Simulation summary

Q: What does DFT (r2SCAN) give for O vacancy with added F near the amorphous Al2O3/amorphous InGaZnO4 interface (at a depth of 2.5 Å in amorphous InGaZnO4 from interface 2) (remark: one site in one model; a nearby site is lower; a lower state of another sort isn't counted; a lower structure may be missing; not checked against measurements)?
A: The binding energy relative to interstitial F 6.3 Å into amorphous InGaZnO4, bound positive, Fermi level at the amorphous InGaZnO4 valence band edge is 0.91 eV and the E_b(F) referenced to F interstitial 6.3 Å inside a-InGaZnO4, bound > 0, E_F = midgap of a-InGaZnO4 is 1.69 eV.